Calculated properties

| compound | symmetry | method | result |
|---|---|---|---|
| Hf₂ZrPt | P4/mmm | DFT (r2SCAN) | electron occupation of the 5d subshell per hafnium atom 3.0; centre of gravity of the occupied Hf 5d states with respect to the Fermi energy -2.20 eV; electron occupation of the 4d subshell per zirconium atom 3.2; centre of gravity of the occupied Zr 4d states with respect to the Fermi energy -1.37 eV; electron occupation of the 5d subshell per platinum atom 8.9; centre of gravity of the occupied Pt 5d states with respect to the Fermi energy -4.30 eV |
| RbK3(SO4)2 | P-3m1 | DFT (r2SCAN) | mean Bader atomic volume of rubidium 25.9 Å^3; mean Bader atomic volume of potassium 20.7 Å^3; mean Bader atomic volume of sulfur 3.6 Å^3; mean Bader atomic volume of oxygen 17.8 Å^3 |
| YCu₆O₈ | Fm-3m | DFT (r2SCAN) | G 45.3 GPa; tensile modulus 123 GPa; Poisson's ratio ν 0.36; theoretical density 5.06 g/cc; bulk modulus of elasticity 144 GPa; universal anisotropy index A^U 0.07 |
| La₂IrAgZn | P2₁/m | DFT (r2SCAN) | minimum iridium–zinc bond distance d_min 2.54 angstrom; minimum silver–zinc bond distance d_min 2.70 angstrom; minimum lanthanum–iridium bond distance d_min 2.87 angstrom |